formula, space group, system, method, remark, result, measured
delta′-Ti2N, -, -, rev-vdW-DF2, -, electronic DOS in a window of about ±0.2 eV centered on the Fermi energy 0.422 states/eV per atom, -
Si3GeN4SeO, "P1, no. 1", P1 order with 38% unlike pairs, RPBE, -, theoretical energy gap 3.5 eV, -
V13Cu3, "P4/mmm, no. 123", -, MACE-MPA-0 (machine-learned potential), without LO-TO splitting, ω_max(Γ) 241 cm^-1, -
RbPb2PBr2, "P-6m2, no. 187", -1% biaxial strain in the (0001) plane, PET-MAD-S 1.6 (machine-learned potential), -, strain energy E_s 1.009 meV atom⁻¹; ⟨σ_∥⟩ (tension positive) -0.505 GPa, -
CuSnO2, "P4mm, no. 99", -, DFT (LDA), doubtful: it relaxed to a cell whose proportions differ from the given one's by over 8%, cell volume per atom 14 Å³ per atom, -
Y2PtZn, P4/mmm, +1% biaxial strain in the (001) plane, DFT (PBEsol), -, electronic DOS in a window of about ±0.2 eV centered on the Fermi energy 0.603 states/eV per atom; average band velocity magnitude at E_F 4.766 10⁵ m/s; strain energy E_s 1.953 meV atom⁻¹; ⟨σ_∥⟩ (tension positive) 1.518 GPa, -
Ti2VCN2, "P-3m1, no. 164", "+1.6% uniaxial strain along [0001], other dimensions held", optB88-vdW, doubtful, electronic DOS in a window of about ±0.2 eV centered on the Fermi energy 0.500 states/eV per atom, -
Heusler LuCu2In, "Fm-3m, no. 225", -, RPBE, -, electronic DOS in a window of about ±0.2 eV centered on the Fermi energy 0.357 states/eV per atom; average band velocity magnitude at E_F 7.176 10⁵ m/s, -
8H-SiC, -, "+3% biaxial strain in the (10-10) plane, other dimensions held", DFT (PBEsol), -, orientationally averaged effective hole mass (harmonic average) 0.592 mₑ; ⟨σ_∥⟩ (tension positive) 15.29 GPa, "SiC (6H, P63mc): hole mass 1 m_e (p-type, Hall measurements)"
LaLuNb2O8, I-4, -, mBJ, doubtful, orientationally averaged effective hole mass (harmonic average) 2.610 mₑ, -
Li2HfMoO6, "R3, no. 146", -, DFT (PBEsol), -, cell volume per atom 11 Å³ per atom, -
L12 Pd3Fe, Pm-3m, +2.4% biaxial strain in the (001) plane, DFT (PBE), -, theoretical density 10.43 g/cm3; average distance from each atom to its closest neighbor 2.741 Å; minimum distance from Fe to its nearest neighbors 2.741 Å; longest center-to-vertex distance in the Fe coordination polyhedron 2.815 Å; strain perpendicular to the (001) plane -3.058 %, -